When Sc8Ti (space group I4/mmm) is calculated with r²SCAN, the reflectivity at 450 nm is 43 %, the reflectivity at 550 nm is 47 %, the reflectivity at 633 nm is 50 % and the reflectivity at 650 nm is 51 %.
We ran r2SCAN+rVV10 shifted to the HSE06 gap on CsAgHfSe3 (space group P21/m) and found that its theoretical offset of the absorption onset above the band gap is 0.40 eV, its photon energy at which the direct absorption coefficient reaches 10 μm⁻¹ is 2.83 eV, its direct-transition absorption coefficient α(589 nm) is 1.7 per μm and its maximum theoretical PV efficiency for a 0.5-micrometer-thick absorber (direct absorption only) is 19.8 %.
When CsAgCeBr6 (space group P-31c) is calculated with r2SCAN+rVV10, the volume is 40.2 Å3/atom.
When KTlF4 (space group P31) is calculated with r²SCAN, the Tl–F nearest-neighbor distance is 2.10 Å and the K–F nearest-neighbor distance is 2.55 Å.
We ran r²SCAN on MnPtZnGa (space group I-4m2) and found that its reflection dip wavelength λ_dip is 720 nm and its minimum reflectance of the dip is 51 %.
When cubic thallium manganese chloride is calculated with r2SCAN+U+rVV10 shifted to the HSE06 gap, the static refractive index n(0) is 1.97, the electronic dielectric constant is 3.87, the n(589 nm) is 2.01, the Abbe number is 29, the photon energy at which the direct absorption coefficient reaches 1 μm⁻¹ is 5.21 eV and the theoretical offset of the absorption onset above the band gap is 0.28 eV. Experiment gives it a refractive index of 1.9459 (G0, cubic perovskite, at 577 nm, 337 K).
We ran HSE06 on tetragonal spinel nickel chromite and found that its theoretical smallest valence-to-conduction band separation at the same k-point is 3.29 eV. Experiment gives NiCr2O4 (spinel, Fd-3m) an optical gap of 1.8 eV (ceramic, 298 K, UV-Vis absorption).
When Ti5Rh4Zn (space group P4/mmm) is calculated with r²SCAN, the ΔEf is -0.67 eV per atom.
We ran r2SCAN+rVV10 on PbO (lead monoxide) (space group Cmcm) and found that its slope of Eg versus pressure is -207 meV/GPa, its theoretical band-gap deformation potential dE_g/d ln V is 5.55 eV, its theoretical direct-gap volume deformation potential aV is 6.06 eV and its B is 26.8 GPa. In experiments on PbO (massicot, Pbcm), the bulk modulus is 22.7 GPa (single crystal, isothermal, single-crystal XRD compression).
When CuAlF6 (space group R-3) is calculated with r²SCAN, the volume is 10.6 Å3/atom.
We ran r²SCAN on NaCl-type rhodium monohydride and found that its interband part of Im ε(ω) at a photon energy of 3 eV is 12 and its interband part of Im ε(ω) at a photon energy of 5 eV is 4.2.
When PaBr11 (space group P-1) is calculated with r2SCAN+rVV10 shifted to the HSE06 gap, the refractive index at 589 nm for light polarized at 30° to b is 1.89, the refractive index (589 nm, 55° from c) is 2.36 and the refractive index at 589 nm for light polarized at 43° to a is 2.88.
We ran r2SCAN+U on Mg3VO4 (space group Pm-3m) and found that its electron occupation of the 3d subshell per vanadium atom is 3.6, its centre of gravity of the occupied V 3d states with respect to the top of the valence band is -1.31 eV, its electron occupation of the 2p subshell per oxygen atom is 5.4 and its centre of gravity of the occupied O 2p states with respect to the top of the valence band is -5.33 eV.
We ran r2SCAN+rVV10 on Y4Sb3S (space group Cmmm) and found that its maximum ρλ over the transport axes is 29.1 ×10⁻¹⁶ Ω m².
When Sc2CuAs (space group P21/m) is calculated with r²SCAN, the bulk modulus B is 99 GPa.
When HfOSe (space group P213) is calculated with r²SCAN, the volume is 16.3 Å3/atom.
We ran r²SCAN on K2Cu3MgF12 (space group R-3m) and found that its electron occupation of the 3p subshell per potassium atom is 6.0, its band center ε_3p − EF of occupied K states is -12.33 eV, its electron occupation of the 3d subshell per copper atom is 8.8, its band center ε_3d − EF of occupied Cu states is -3.98 eV, its electron occupation of the 2p subshell per fluorine atom is 5.7 and its band center ε_2p − EF of occupied F states is -3.90 eV.
We ran r²SCAN on CaYZn2 (space group P4/mmm) and found that its ΔEf is -0.32 eV per atom.
When TaW3 (space group Cmmm) is calculated with r²SCAN, the electron occupation of the 5d subshell per tantalum atom is 4.0, the band center ε_5d − EF of occupied Ta states is -2.18 eV, the electron occupation of the 5d subshell per tungsten atom is 4.9 and the band center ε_5d − EF of occupied W states is -2.78 eV.
We ran HSE06 on SrWON2 (space group P1) and found that its theoretical smallest valence-to-conduction band separation at the same k-point is 1.42 eV, its theoretical band gap including spin-orbit coupling is 1.41 eV and its theoretical smallest same-k valence-to-conduction gap with SOC is 1.41 eV.
When C13H13NOS (space group P21) is calculated with r2SCAN+rVV10, the mh* (∥ b) is 2.2 m_e, the hole effective mass along a direction 11° from [101] is 4.2 m_e and the mh at 24° to [100] is 6.9 m_e.
We ran r²SCAN on ordered Ta0.75Nb0.25Zn2 (space group P3m1) and found that its L* is 77, its a* (CIELAB colour) is 4, its color parameter b* is 4 and its CIELAB chroma is 6.
When Cs3Ag2I7 (space group I4/mmm) is calculated with r2SCAN+rVV10, the real part of the dielectric function at 633 nm is 0.79 and the dielectric loss factor ε″ at 633 nm wavelength is 1.5.
We ran r²SCAN on alpha-calcium borohydride (space group Fddd) and found that its electron occupation of the 2p subshell per boron atom is 2.8, its centre of gravity of the occupied B 2p states with respect to the top of the valence band is -1.21 eV, its electron occupation of the 1s subshell per hydrogen atom is 1.0 and its centre of gravity of the occupied H 1s states with respect to the top of the valence band is -2.38 eV.